{"compound": "beta-Si3N4", "system": "nearest-neighbor V_N–P_Si pair, on the N site with 3 Si neighbours at a mean 1.74 Å, net spin 0 μB at charge 0 and 1 μB at charge -1", "method": "HSE06 hybrid DFT", "remark": "one charge is never the lowest (negative U); such energies were too low in their lab check", "vertical emission energy for radiative capture of an electron by the defect in charge state 0 [eV]": 0.49, "vertical absorption energy for exciting an electron from the defect at charge -1 to the conduction band [eV]": 2.60, "vertical photoluminescence energy for hole capture at charge -1 [eV]": 3.17, "E_abs for hole photoemission to the valence band from q = 0 (vertical) [eV]": 5.28}
{"compound": "amorphous indium-zinc oxide (1:2 In:Zn)", "system": "Zn atom (bonded to 4 O; 3.67 Å from the defect) at an O vacancy holding one H (charge +1; as H on metal; the missing O was bonded to 1 In and 3 Zn; nearest metals Zn at 1.7 Å, Zn at 2.0 Å, Zn at 2.3 Å, In at 2.8 Å and In at 3.1 Å)", "method": "r2SCAN meta-GGA", "remark": "such values missed their lab check; a learned potential made the glass; includes a lasting rearrangement of the glass", "zinc-67 quadrupolar coupling C_Q [MHz]": -13.5, "asymmetry parameter η of the electric field gradient tensor": 0.52}
{"compound": "underdense amorphous InGaZnO4 of density 5.24 g/cm³", "system": "In atom (neighbours O at 2.07, 2.08 and 2.15 Å; nearest metal Ga at 2.93 Å; 1.99 Å from the defect) with the most spin in its sphere at an O vacancy with one H 2.5 Å away (charge 0; as H on metal; the missing O was bonded to 1 In, 1 Ga and 1 Zn; the metals nearest to the vacant site are In at 2.0 Å, Zn at 2.2 Å, In at 2.6 Å, Ga at 3.1 Å and Zn at 3.1 Å)", "method": "LAK on r2SCAN geometries", "remark": "not checked against measurements; a learned potential made the glass; the isotropic part lacks core polarization; this form is never the stable one in HSE06", "A_iso(¹¹⁵In) [MHz]": 4306, "A_min(¹¹⁵In) (hyperfine principal value of smallest magnitude) [MHz]": 4183, "A_mid(¹¹⁵In) (hyperfine principal value of intermediate magnitude) [MHz]": 4185, "largest-magnitude principal value of the ¹¹⁵In hyperfine tensor [MHz]": 4550}
{"compound": "Cu", "space_group": "Fm-3m, no. 225", "system": "ordered alloy with cadmium at a site fraction x = 1/16 on the copper sublattice, neutral Cu15Cd cell of symmetry Im-3m, in tension along [110], other stresses relaxed", "method": "r2SCAN meta-GGA", "strain perpendicular to both the pulling direction and [001] at 1% axial extension [%]": 0.2, "strain perpendicular to both the pulling direction and [001] at 2.5% axial extension [%]": 0.4, "strain perpendicular to both the pulling direction and [001] at 5% axial extension [%]": 1.0, "strain perpendicular to both the pulling direction and [001] at 6.2% axial extension [%]": 1.4, "strain perpendicular to both the pulling direction and [001] at 7.5% axial extension [%]": 1.8, "strain perpendicular to both the pulling direction and [001] at 10% axial extension [%]": 3.2}
{"compound": "A-type La2O3", "system": "migration of the Co interstitial, path: the lowest for long-range travel within one plane, charge +1", "method": "HSE06 hybrid DFT", "remark": "the supercell may bias an open shell's anisotropy; not checked against measurements", "rate of change of the diffusion barrier with equibiaxial tensile strain in the (001) plane [meV/%]": -69, "min. dE_m/dε over orientations (uniaxial stress ∥ [100], tensile ε > 0) [meV/%]": -42, "(∂Em/∂ε)_max over orientations, uniaxial stress along [100], tension positive [meV/%]": 43}
{"compound": "monoclinic ZrO2", "system": "nearest-neighbor Ta_Zr–Ca_Zr pair, charge -1, atom: O with 1 Ta at 1.86 Å, 1 Zr at 2.16 Å and 1 Ca at 2.26 Å, 1.9 Å from the defect", "method": "PBEsol ΔSCF on r2SCAN geometries", "remark": "such values missed their lab check", "O 1s XPS chemical shift vs. the equivalent site in the defect-free crystal [eV]": 0.06, "O 1s core-level shift with respect to the site-averaged pristine bulk value [eV]": -0.17}
{"compound": "bare Al(111) surface", "system": "C atom (in C5H5Co; bonded to H, 2 C and Co; one of 5 alike) of the adsorbed product of the step CoCp2 → Co(C5H5)* + C5H5*, coverage 0.91 per nm²", "method": "r2SCAN+rVV10", "remark": "the product may have lower forms", "length of the C–H bond [Å]": 1.08, "length of the shortest carbon–carbon bond [Å]": 1.42, "longest C–C bond length [Å]": 1.43, "length of the C–Co bond [Å]": 2.08, "height h above the top non-H atom of the adsorbate-free slab [Å]": 3.1}
{"compound": "cubic CoAl", "space_group": "Pm-3m, no. 221", "system": "random distribution of interstitial oxygen, 6.1 per 100 lattice sites, begun with parallel moments", "method": "GGA-PBEsol", "remark": "the interstitials may not be on their most stable site; not fully relaxed", "mass density [g cm⁻³]": 6.16, "(V − V_perfect)/V_perfect at equal number of lattice sites (uncertainty ≥ 0.5 pp) [%]": 5.5}
{"compound": "zinc-blende GaAs", "space_group": "F-43m", "system": "Os on Ga's site, net spin 1 μB at charge 0 and 2 μB at charge -1", "method": "HSE06 hybrid DFT", "remark": "the spin is unsure; such energies were too low in their lab check", "vertical absorption energy for exciting an electron from the defect at charge -1 to the conduction band [eV]": 0.28, "vertical photoluminescence energy for hole capture at charge -1 [eV]": 1.07}
{"compound": "the reactant complex of the gas-phase protolysis Ta(N(CH3)2)5 + CH3CH(CH3)OH → Ta(CH3CH(CH3)O)(N(CH3)2)4 + HN(CH3)2", "system": "singlet", "method": "ωB97M-V//ωB97X-D3(BJ)", "remark": "not checked against measurements", "enthalpy at 298 K with respect to the infinitely separated reactants [kJ/mol]": -40.0}
{"compound": "otherwise H-covered Ge(001)-2×1", "system": "reaction Cl* + H* → HCl(g) (recombinative desorption) at facing atoms of two dimer rows (Ge-Cl and Sn-H), 2.56 nm² cell", "method": "transition-state theory on RPBE//r2SCAN+rVV10", "remark": "r2SCAN+rVV10 missed its lab check on barriers", "log10[k(300 °C)/s⁻¹]": -1.9, "log10[k(400 °C)/s⁻¹]": 0.4, "log10[k(500 °C)/s⁻¹]": 2.1}
{"compound": "α-quartz SiO2", "space_group": "P3_221, no. 154", "system": "nearest-neighbor K_i–C_Si pair, charge 0, spin 1/2, about C1 symmetry, nucleus: Si with 4 O at 1.60 to 1.62 Å, 2.86 Å from the atom with the most spin", "method": "PBEsol on HSE06 geometries", "net spin within the atom's Voronoi cell [electrons]": 0.020}
{"compound": "amorphous Ti42Si8N50 with one Ti atom replaced by Zr", "system": "mean over sites", "method": "RPBE on r2SCAN geometries", "remark": "not checked against measurements; a learned potential made the glass", "substitution energy relative to bulk Zr and bulk Ti [eV]": 0.10}
{"compound": "reaction Pt(CH2CHCH2)2* → Pt(CH2CHCH2)* + CH2CHCH2* on Si-terminated PtSi(011) (axes b < a < c) precovered with 2.5 H per nm²", "system": "1.58 nm² cell", "method": "harmonic transition-state theory on rev-vdW-DF2", "remark": "this method missed its lab check on clean surfaces' barriers; the saddle is mainly another motion than the bond's breaking; may be too fast, as any rise to the separated fragments isn't counted", "lg(k_fwd/s⁻¹) at 200 °C": 9.3, "lg(k_fwd/s⁻¹) at 300 °C": 10.1, "lg(k_fwd/s⁻¹) at 400 °C": 10.7, "log10 of the reactive uptake coefficient at 300 °C, excluding site blocking by the layer": 0.0}
{"compound": "ZnEt2 adsorbed on fluorinated rutile GeO2(110), with 5.6 terminal F and 5.6 bridging F per nm²", "system": "coverage 0.93 per nm², intact", "method": "r2SCAN+rVV10", "remark": "the gap nearly closes, so it's sensitive to the cell and method", "nonlocal correlation contribution to the adsorption energy (dispersion) [eV]": -0.37}
{"compound": "gaseous MnCp(CO)2(NH3)", "system": "name: amminedicarbonyl(cyclopentadienyl)manganese", "method": "binary-encounter-Bethe (BEB) theory on G0W0 levels//ωB97X-D3(BJ)", "remark": "not checked against measurements", "peak total electron-impact ionisation cross-section [Å²]": 26.7, "electron energy at the ionization cross section maximum [eV]": 82}